Relaxed structures from a DFT study of the Ga vacancy at the As core of the perfect 60° dislocation in GaAs (F-43m)

They can include metastable forms and reference structures, such as a clean host or a free molecule. Learned potentials proposed many of the starting structures, and made any amorphous part.

The defect in the dipole's cell (As288Ga287, charge +1), relaxed in r2SCAN:
575
Lattice="18.9511 -19.7375 -0.8986 22.6495 19.7375 0.508 0 0 16.0337" pbc="T T T"
As 24.814 -0.429 -0.19
As 23.002 -3.706 0.044
Ga 18.297 -2.864 0.017
Ga 25.31 -2.865 0.045
As 16.045 -3.717 0.088
As 20.707 -16.879 0.195
Ga 23.114 -16.071 0.171
As 23.225 -13.591 0.237
Ga 20.934 -9.458 0.231
As 20.867 -6.993 0.177
As 27.952 -6.901 0.238
Ga 16.236 -6.168 0.216
Ga 23.174 -6.171 0.165
As 30.331 -3.42 0.211
Ga 16.147 -16.039 0.258
As 16.293 -13.584 0.314
Ga 25.583 -12.782 0.273
Ga 18.596 -12.742 0.26
As 18.627 -10.282 0.264
As 25.619 -10.282 0.257
Ga 27.952 -9.416 0.31
As 13.97 -7.01 0.328
Ga 30.295 -5.973 0.297
Ga 11.491 -2.846 0.277
Ga 14.052 -9.447 0.351
As 11.775 -10.267 0.486
Ga 9.385 -6.191 0.524
As 9.291 -3.751 0.498
Ga 32.875 -2.728 0.502
As 7.138 -7.05 0.691
As 40.461 -0.441 0.653
As 33.516 -0.313 0.734
Ga 35.928 0.452 0.687
Ga 5.128 -2.856 0.803
As 36.481 2.874 0.827
As 6.005 -0.583 0.941
Ga 34.447 7.057 0.945
Ga 1.251 0.419 1.033
Ga 32.151 3.967 1
As 32.14 6.357 1.047
As 29.916 3.103 1.14
Ga 29.817 10.278 1.144
Ga 9.582 0.523 1.163
As 9.043 2.887 1.175
Ga 27.57 7.067 1.235
As 27.525 9.487 1.243
As 11.376 6.136 1.316
As 13.678 9.502 1.309
Ga 22.971 10.272 1.349
Ga 25.316 13.562 1.315
Ga 11.472 3.648 1.362
Ga 25.45 3.74 1.429
As 18.418 6.17 1.442
As 25.319 6.183 1.36
Ga 13.706 7.002 1.375
Ga 20.722 6.989 1.424
As 20.669 9.447 1.386
Ga 16.02 10.307 1.371
As 23.015 12.725 1.37
As 16.066 12.787 1.369
Ga 18.424 13.572 1.402
As 25.485 16.004 1.387
As 16.274 2.872 1.531
As 23.213 2.862 1.533
Ga 18.575 3.708 1.541
As 18.618 16.033 1.458
Ga 20.991 16.867 1.461
As 14.409 -0.468 1.706
Ga 16.661 0.426 1.74
As 21.339 -0.434 1.796
As 28.271 -0.35 1.804
Ga 23.604 0.423 1.768
As 19.488 -3.709 2.039
Ga 21.771 -2.876 2.012
As 26.594 -3.647 2.092
Ga 14.866 -2.89 2.068
Ga 28.941 -2.762 2.145
Ga 30.277 0.903 2.082
As 17.237 -16.887 2.241
Ga 19.581 -16.033 2.199
Ga 22.066 -12.755 2.236
As 22.103 -10.283 2.234
Ga 24.43 -9.459 2.246
As 17.398 -6.997 2.218
As 24.384 -6.979 2.184
Ga 19.683 -6.168 2.166
Ga 26.707 -6.126 2.216
As 19.732 -13.571 2.253
Ga 15.191 -12.723 2.321
As 15.195 -10.282 2.332
As 29.121 -10.289 2.339
Ga 17.481 -9.45 2.267
As 31.471 -6.867 2.333
Ga 12.811 -6.204 2.332
As 12.647 -3.772 2.251
Ga 10.609 -9.448 2.481
As 10.542 -7.024 2.497
Ga 33.85 -6.107 2.468
As 34.01 -3.626 2.512
Ga 36.447 -2.852 2.566
Ga 6.062 -6.198 2.723
Ga 8.428 -3.014 2.68
As 36.987 -0.426 2.676
Ga 39.376 0.419 2.658
As 6.139 -3.765 2.8
Ga 32.586 0.732 2.78
Ga 35.48 3.795 2.848
Ga 4.843 0.334 2.897
As 35.549 6.221 2.921
As 2.38 -0.442 3.003
As 33.19 3.086 2.97
As 5.291 2.802 3.076
Ga 31.005 7.113 3.073
As 30.962 9.516 3.123
As 9.163 -0.681 3.225
Ga 7.72 3.593 3.171
Ga 28.77 3.897 3.162
As 7.795 6.097 3.192
As 28.728 6.305 3.22
Ga 10.154 6.927 3.299
As 24.115 9.453 3.345
Ga 12.491 10.344 3.294
Ga 26.396 10.299 3.264
As 26.419 12.735 3.306
As 12.698 2.753 3.415
As 26.604 2.914 3.437
As 14.898 6.15 3.404
As 21.889 6.162 3.432
Ga 17.223 6.985 3.433
Ga 24.168 7.005 3.368
As 17.185 9.46 3.384
Ga 19.513 10.273 3.391
As 19.569 12.737 3.4
Ga 21.898 13.564 3.385
As 22.102 16.02 3.446
Ga 24.443 16.882 3.405
Ga 15.018 3.667 3.5
Ga 22.047 3.707 3.523
Ga 13.162 0.288 3.647
As 19.772 2.866 3.567
As 17.87 -0.431 3.788
As 24.811 -0.428 3.813
Ga 20.142 0.418 3.768
Ga 27.036 0.499 3.753
As 22.998 -3.707 4.043
Ga 18.301 -2.872 4.02
Ga 25.306 -2.864 4.049
As 16.048 -3.728 4.087
As 20.691 -16.873 4.196
Ga 23.08 -16.062 4.179
As 23.215 -13.586 4.241
Ga 20.934 -9.465 4.235
As 20.864 -6.998 4.177
As 27.949 -6.907 4.245
Ga 16.239 -6.178 4.218
Ga 23.171 -6.173 4.169
As 30.328 -3.424 4.218
Ga 16.155 -16.038 4.256
As 16.294 -13.583 4.307
Ga 25.572 -12.779 4.285
Ga 18.599 -12.746 4.264
As 18.626 -10.285 4.264
As 25.613 -10.282 4.264
Ga 14.059 -9.476 4.342
Ga 27.95 -9.424 4.319
As 13.981 -7.048 4.308
Ga 30.292 -5.978 4.305
Ga 11.646 -3.071 4.366
As 11.767 -10.258 4.456
Ga 32.873 -2.729 4.508
Ga 9.443 -6.343 4.579
As 11.198 -0.712 4.597
As 40.463 -0.44 4.641
As 7.147 -7.059 4.698
As 9.433 -3.947 4.663
As 33.52 -0.314 4.74
Ga 35.934 0.452 4.691
Ga 5.173 -2.876 4.849
As 36.487 2.874 4.829
Ga 34.444 7.064 4.933
As 5.757 -0.457 5.049
Ga 1.252 0.426 4.992
Ga 32.152 3.963 5.004
As 32.141 6.351 5.05
As 29.917 3.098 5.143
Ga 29.81 10.27 5.149
Ga 8.165 0.392 5.187
As 8.863 2.775 5.233
Ga 27.569 7.064 5.242
As 11.331 6.024 5.328
As 13.659 9.462 5.318
As 27.521 9.484 5.251
Ga 25.323 13.578 5.328
Ga 11.379 3.48 5.365
Ga 25.451 3.74 5.436
As 18.413 6.16 5.45
As 25.319 6.183 5.367
Ga 13.666 6.945 5.382
Ga 20.72 6.987 5.431
As 20.67 9.446 5.394
Ga 16.004 10.284 5.378
Ga 22.974 10.278 5.357
As 23.02 12.733 5.379
As 16.059 12.771 5.375
Ga 18.419 13.564 5.405
As 25.501 16.03 5.402
As 16.266 2.847 5.542
As 23.215 2.86 5.54
Ga 18.57 3.697 5.548
As 18.617 16.028 5.459
Ga 20.994 16.865 5.452
As 14.42 -0.515 5.767
As 21.352 -0.438 5.806
As 28.268 -0.352 5.81
Ga 16.675 0.402 5.772
Ga 23.612 0.423 5.777
As 19.498 -3.715 6.042
Ga 21.779 -2.882 6.018
As 26.59 -3.648 6.097
Ga 14.935 -2.926 6.114
Ga 30.277 0.897 6.084
Ga 19.582 -16.036 6.218
As 22.099 -10.288 6.246
As 17.404 -7.006 6.22
As 24.379 -6.979 6.19
Ga 19.688 -6.175 6.172
Ga 26.703 -6.127 6.221
Ga 28.939 -2.763 6.151
As 17.236 -16.881 6.251
As 19.729 -13.573 6.265
Ga 22.065 -12.762 6.256
Ga 15.196 -12.74 6.322
As 15.202 -10.306 6.329
As 29.117 -10.306 6.343
Ga 17.483 -9.46 6.271
Ga 24.424 -9.46 6.257
As 31.468 -6.875 6.338
As 12.775 -3.94 6.31
Ga 12.873 -6.347 6.364
Ga 10.631 -9.539 6.502
As 10.596 -7.138 6.54
Ga 33.847 -6.112 6.473
As 34.009 -3.628 6.516
Ga 36.446 -2.852 6.567
Ga 6.06 -6.236 6.729
As 36.996 -0.425 6.68
Ga 39.389 0.423 6.66
As 6.144 -3.801 6.835
Ga 8.44 -3.109 6.752
Ga 32.587 0.729 6.784
Ga 35.48 3.796 6.847
As 35.546 6.222 6.915
As 2.264 -0.425 7.022
Ga 4.624 0.441 7.005
As 33.19 3.082 6.975
As 5.224 2.856 7.119
Ga 31.002 7.092 7.077
As 30.962 9.492 7.123
Ga 7.658 3.632 7.217
Ga 28.77 3.885 7.167
As 7.769 6.118 7.218
As 28.724 6.291 7.225
As 8.976 -0.743 7.326
Ga 10.142 6.904 7.303
Ga 12.485 10.333 7.299
Ga 26.391 10.289 7.272
As 26.412 12.725 7.316
As 26.602 2.906 7.444
As 14.883 6.133 7.413
As 21.888 6.159 7.438
Ga 17.215 6.974 7.44
Ga 24.167 7.001 7.375
As 17.177 9.45 7.391
As 24.109 9.448 7.353
Ga 19.507 10.266 7.397
As 19.56 12.731 7.406
Ga 21.888 13.561 7.39
As 22.08 16.019 7.449
Ga 24.413 16.878 7.41
As 12.671 2.732 7.451
Ga 15.016 3.653 7.51
Ga 22.049 3.705 7.529
As 19.775 2.861 7.573
Ga 13.27 0.34 7.747
As 17.899 -0.441 7.803
As 24.813 -0.433 7.824
Ga 20.164 0.417 7.779
Ga 27.037 0.494 7.762
Ga 18.345 -2.88 8.04
As 16.105 -3.75 8.119
As 22.998 -3.71 8.055
Ga 25.307 -2.868 8.058
As 20.682 -16.869 8.229
Ga 20.931 -9.465 8.247
As 20.862 -6.998 8.189
As 27.95 -6.904 8.248
Ga 16.268 -6.204 8.238
Ga 23.17 -6.175 8.179
As 30.33 -3.422 8.223
Ga 23.076 -16.055 8.262
Ga 16.15 -16.035 8.269
As 16.287 -13.579 8.325
As 23.212 -13.58 8.274
Ga 25.569 -12.766 8.322
Ga 18.595 -12.746 8.277
As 18.621 -10.285 8.278
As 25.61 -10.272 8.277
Ga 27.95 -9.421 8.322
As 14.034 -7.129 8.34
Ga 30.292 -5.975 8.309
Ga 14.086 -9.542 8.362
Ga 11.672 -3.3 8.357
As 11.787 -10.307 8.482
Ga 32.876 -2.727 8.514
As 11.222 -0.902 8.477
Ga 9.45 -6.46 8.587
As 7.137 -7.111 8.698
As 9.435 -4.076 8.683
As 40.442 -0.439 8.666
As 33.522 -0.312 8.746
Ga 35.936 0.457 8.695
As 36.481 2.882 8.836
Ga 5.119 -2.904 8.854
Ga 34.452 7.026 8.949
As 5.601 -0.462 9.032
Ga 32.151 3.954 9.011
Ga 1.218 0.436 9.053
As 32.14 6.34 9.057
Ga 7.925 0.407 9.218
As 8.81 2.75 9.248
As 29.916 3.091 9.152
Ga 27.563 7.044 9.247
Ga 29.804 10.225 9.15
As 11.315 6.021 9.34
As 13.654 9.458 9.324
As 27.511 9.46 9.256
Ga 25.306 13.563 9.333
Ga 11.352 3.475 9.404
Ga 25.449 3.731 9.442
As 25.313 6.171 9.374
Ga 13.657 6.938 9.394
Ga 20.719 6.983 9.437
As 20.664 9.442 9.4
Ga 16 10.281 9.386
Ga 22.967 10.27 9.364
As 23.005 12.726 9.384
As 16.053 12.768 9.381
Ga 18.411 13.562 9.411
As 25.457 16.018 9.403
As 23.213 2.854 9.547
As 18.413 6.16 9.456
As 18.604 16.026 9.465
Ga 20.974 16.866 9.459
As 16.27 2.851 9.553
Ga 18.575 3.698 9.553
As 14.458 -0.503 9.811
As 21.355 -0.44 9.823
As 28.269 -0.355 9.819
Ga 16.717 0.411 9.777
Ga 23.615 0.418 9.789
Ga 21.788 -2.883 10.036
As 19.509 -3.717 10.072
As 26.592 -3.65 10.106
Ga 14.958 -2.939 10.112
Ga 30.279 0.891 10.092
Ga 19.567 -16.03 10.24
As 24.38 -6.977 10.202
Ga 19.693 -6.176 10.191
Ga 26.705 -6.128 10.229
Ga 28.941 -2.765 10.159
As 17.224 -16.881 10.265
As 19.725 -13.568 10.279
Ga 22.061 -12.752 10.279
As 22.097 -10.28 10.259
As 29.122 -10.283 10.345
Ga 17.483 -9.462 10.293
Ga 24.424 -9.455 10.271
As 17.409 -7.009 10.252
As 31.472 -6.863 10.344
As 12.838 -4.029 10.309
Ga 15.194 -12.74 10.352
As 15.201 -10.305 10.379
Ga 12.901 -6.426 10.373
Ga 10.636 -9.577 10.517
Ga 33.85 -6.105 10.481
As 34.01 -3.623 10.526
As 10.613 -7.184 10.556
Ga 36.447 -2.849 10.58
Ga 8.354 -3.234 10.701
As 36.984 -0.421 10.692
Ga 39.37 0.424 10.681
As 6.059 -3.875 10.823
Ga 32.589 0.728 10.794
Ga 35.479 3.792 10.866
As 35.547 6.216 10.944
As 33.188 3.083 10.988
As 11.097 -0.877 11.073
As 2.27 -0.434 11.062
Ga 4.649 0.434 11.071
Ga 31 7.08 11.086
As 30.961 9.477 11.132
As 8.66 -0.838 11.24
As 5.29 2.836 11.164
Ga 28.769 3.879 11.176
As 7.786 6.116 11.231
As 28.721 6.284 11.234
Ga 28.678 13.444 11.225
Ga 7.791 3.616 11.341
Ga 10.146 6.935 11.319
Ga 12.49 10.349 11.304
Ga 26.377 10.26 11.276
As 26.382 12.688 11.318
As 14.895 6.158 11.421
As 21.882 6.152 11.446
Ga 17.223 6.985 11.445
Ga 24.161 6.987 11.382
As 24.096 9.431 11.36
As 17.18 9.459 11.399
Ga 19.507 10.268 11.404
As 19.554 12.732 11.413
Ga 21.879 13.557 11.396
Ga 24.382 16.875 11.417
As 12.673 2.825 11.49
As 26.601 2.903 11.453
Ga 15.024 3.68 11.517
Ga 22.048 3.7 11.536
As 22.056 16.017 11.452
As 19.774 2.862 11.581
Ga 13.189 0.428 11.711
As 17.889 -0.433 11.825
As 24.815 -0.434 11.835
Ga 20.159 0.418 11.793
Ga 27.039 0.492 11.773
As 16.083 -3.73 12.149
As 23.004 -3.709 12.07
Ga 18.33 -2.873 12.057
Ga 25.312 -2.869 12.07
As 20.68 -16.87 12.236
As 20.867 -6.995 12.205
Ga 23.174 -6.173 12.192
As 30.331 -3.42 12.234
Ga 11.589 -3.14 12.171
Ga 23.079 -16.07 12.262
Ga 16.146 -16.039 12.287
As 16.289 -13.584 12.344
As 23.22 -13.588 12.279
Ga 25.581 -12.771 12.325
Ga 18.594 -12.746 12.292
As 18.625 -10.285 12.294
As 25.614 -10.275 12.288
Ga 20.932 -9.46 12.261
Ga 27.951 -9.415 12.33
As 27.951 -6.901 12.258
Ga 16.252 -6.185 12.256
Ga 30.294 -5.972 12.319
Ga 14.07 -9.501 12.406
As 14.006 -7.076 12.412
As 11.779 -10.287 12.521
Ga 32.877 -2.727 12.526
Ga 9.46 -6.443 12.576
As 9.433 -4.057 12.64
As 7.142 -7.098 12.696
As 40.438 -0.438 12.679
Ga 35.932 0.453 12.713
As 33.518 -0.311 12.759
Ga 4.982 -3.068 12.864
As 36.479 2.876 12.853
As 5.54 -0.697 13.049
Ga 32.15 3.96 13.025
Ga 34.449 7.042 12.975
Ga 1.21 0.435 13.075
As 32.138 6.348 13.074
As 9.048 2.606 13.216
As 29.914 3.098 13.165
Ga 29.807 10.237 13.156
As 11.377 6.128 13.342
Ga 27.565 7.048 13.256
As 13.679 9.506 13.331
As 27.514 9.464 13.264
Ga 25.266 13.504 13.34
Ga 11.305 3.624 13.419
As 25.314 6.173 13.384
Ga 13.695 7.005 13.403
Ga 20.715 6.977 13.446
As 20.653 9.433 13.409
Ga 22.953 10.248 13.373
Ga 16.019 10.31 13.395
As 22.973 12.695 13.393
As 16.066 12.789 13.391
Ga 18.423 13.573 13.424
As 25.347 15.94 13.409
Ga 25.45 3.732 13.452
As 18.412 6.162 13.464
As 18.613 16.035 13.478
Ga 20.984 16.868 13.48
As 7.939 -0.557 13.61
As 16.271 2.873 13.557
As 23.213 2.856 13.557
Ga 18.575 3.702 13.56
As 14.342 -0.453 13.784
As 21.354 -0.438 13.83
As 28.269 -0.352 13.831
Ga 16.627 0.424 13.758
Ga 23.615 0.421 13.797
Ga 21.783 -2.88 14.045
As 19.502 -3.711 14.082
As 26.595 -3.648 14.118
Ga 14.872 -2.883 14.104
Ga 30.276 0.899 14.107
Ga 19.572 -16.034 14.248
As 24.384 -6.976 14.213
Ga 19.69 -6.17 14.2
Ga 26.708 -6.127 14.24
Ga 28.943 -2.763 14.17
As 17.229 -16.885 14.277
As 19.73 -13.571 14.287
Ga 22.064 -12.752 14.274
As 22.102 -10.28 14.267
Ga 17.483 -9.454 14.301
Ga 24.429 -9.455 14.278
As 17.407 -7.001 14.259
As 12.654 -3.745 14.3
Ga 15.192 -12.734 14.363
As 15.202 -10.298 14.392
As 29.124 -10.27 14.36
As 31.474 -6.857 14.356
Ga 12.812 -6.193 14.375
Ga 10.626 -9.499 14.545
Ga 33.854 -6.101 14.493
As 34.014 -3.621 14.538
Ga 8.229 -2.943 14.455
As 10.576 -7.088 14.595
Ga 36.451 -2.85 14.594
As 36.987 -0.424 14.707
Ga 39.376 0.421 14.698
As 6.054 -3.905 14.816
Ga 32.585 0.73 14.807
Ga 35.477 3.793 14.879
As 2.303 -0.444 15.048
As 33.187 3.084 14.999
As 35.547 6.217 14.957
Ga 4.726 0.337 15.146
As 5.321 2.785 15.116
Ga 7.818 3.575 15.077
Ga 31.003 7.108 15.1
As 30.962 9.511 15.149
Ga 28.77 3.894 15.189
As 7.806 6.09 15.228
As 28.725 6.301 15.246
Ga 28.678 13.435 15.235
Ga 10.156 6.953 15.307
Ga 26.375 10.259 15.287
Ga 12.496 10.358 15.314
As 26.38 12.683 15.322
As 12.718 2.843 15.44
As 14.913 6.181 15.426
Ga 24.16 6.987 15.393
As 24.095 9.429 15.37
As 17.189 9.472 15.408
Ga 19.514 10.275 15.416
As 19.561 12.738 15.426
Ga 21.886 13.559 15.414
As 10.889 -0.607 15.523
As 26.603 2.912 15.464
Ga 15.033 3.703 15.525
Ga 22.044 3.7 15.547
As 21.881 6.152 15.456
Ga 17.234 7 15.457
As 22.069 16.016 15.476
Ga 24.397 16.873 15.456
As 19.768 2.865 15.591
Ga 13.083 0.395 15.734
As 17.858 -0.425 15.802
Ga 20.134 0.419 15.785
Ga 27.039 0.499 15.783
